DFT results

HISS gives a lead dopant on a gold site (site 2 of 3) in Au3ScO6 (space group P-1) (Pb doping level: 4.76%) (remark: doubtful) a calculated widest gap near the Fermi level of 1.584 eV. HSEsol gives Cu3Ag4(110) (space group C2/m) (10.9 Å slab) (remark: doubtful: it includes the strain energy of another functional's geometry) a surface energy of 1.28 J/m². rVV10 predicts that a free-standing 2D crystal of InLiI4O12 (space group P-1) (N = 2 layers) has an electron affinity of 4.07 eV. In the lab, HfO2 (amorphous) shows a band gap of 5.7 eV (electron energy loss spectroscopy). WC gives o-HfO2 (space group Pca21) a calculated widest gap near the Fermi level of 4.318 eV and a calculated gap between filled and empty levels of 4.318 eV. r2SCAN gives V12AsP3 (space group Fm-3) a density of 6.510 g/cm³, a mean distance to the nearest neighbour of 2.368 Å, a lattice constant a of 9.264 Å, a mean distance from P to its 12 nearest neighbours of 2.579 Å and a mean distance from As to its 12 nearest neighbours of 2.620 Å. PBEsol gives a zirconium dopant on a niobium site in Au2Nb (space group P6/mmm) (substitution level 1/9) a density of states within about 0.4 eV of the Fermi level of 0.339 states/eV per atom. r²SCAN+D3(BJ) gives Ag2Cu3Al2 (space group R3m) a density of states within about 0.4 eV of the Fermi level of 0.290 states/eV per atom. rVV10 predicts that Sn substituting for Zn (8-fold site) in BaMg6Zn4 (space group P-6m2) (1 in 12) (remark: doubtful: it includes the strain energy of another functional's geometry) has a substitution energy of -0.35 eV. EAM (force field) gives Cu4Ag5(010) (space group Fmm2) (11.8 Å slab) a surface energy of 0.99 J/m². SevenNet-l3i5+D3(BJ) (machine-learned potential) predicts that InLuBa2O5 (space group Cm) has a formation energy of -2.66 eV per atom. MACE-MPA-0 (machine-learned potential) predicts that Y8C2BiSb3 (space group Amm2) has a transverse speed of sound in a polycrystal of 1.960 km/s and an elastic Debye temperature of 221.5 K. PBEsol gives In4Ag2PdBa (space group R-3m) a volume of 23.8 Å³ per atom.